Calculated properties

Calculations on gaseous TiEt2 with r2SCAN-D4//PBE0-D3(BJ) yield a broken-symmetry (BS) singlet energy referenced to the triplet of 32.4 kJ mol⁻¹.
With PBE0-D3(BJ), we obtain for gaseous MoOBr2 an energy of the broken-symmetry singlet relative to the triplet of 27.1 kJ/mol.
Calculations on gaseous WHBr3 with ωB97M-V//PBE0-D3(BJ) yield a broken-symmetry (BS) singlet energy referenced to the triplet of 33.9 kJ mol⁻¹.
With PBE0-D3(BJ), we obtain for gaseous NiCl2(NH2Me) a broken-symmetry (BS) singlet energy referenced to the triplet of 39.2 kJ mol⁻¹.
With ωB97M-V//PBE0-D3(BJ), we obtain for gaseous [VBr4]2 (remark: a ground state's spin is unsure) a broken-symmetry (BS) singlet energy referenced to the triplet of 0.1 kJ mol⁻¹.
Calculations on gaseous PdCl2 with PBE0-D3(BJ) (remark: spin-orbit coupling is treated only roughly) yield a broken-symmetry (BS) singlet energy referenced to the triplet of 13.6 kJ mol⁻¹.
With PBE0-D3(BJ), we obtain for gaseous PtBr2 (remark: spin-orbit coupling is treated only roughly) a broken-symmetry (BS) singlet energy referenced to the triplet of 23.0 kJ mol⁻¹.
Calculations on gaseous Ni(iPrCp)2 with ωB97M(2)//PBE0-D3(BJ) yield a broken-symmetry (BS) singlet energy referenced to the triplet of 23.5 kJ mol⁻¹.
Calculations on gaseous Ni(EtCp)2 with ωB97M-V//PBE0-D3(BJ) yield a broken-symmetry (BS) singlet energy referenced to the triplet of 42.2 kJ mol⁻¹.
Calculations on gaseous [WI5]2 with ωB97M-V//PBE0-D3(BJ) (remark: a ground state's spin is unsure) yield a broken-symmetry (BS) singlet energy referenced to the triplet of 0.4 kJ mol⁻¹.
Calculations on gaseous MoEt4 with ωB97M(2)//PBE0-D3(BJ) yield a broken-symmetry (BS) singlet energy referenced to the triplet of 37.7 kJ mol⁻¹.
With PBE0-D3(BJ), we obtain for gaseous MoCl4(PMe3)2 a broken-symmetry (BS) singlet energy referenced to the triplet of 40.0 kJ mol⁻¹.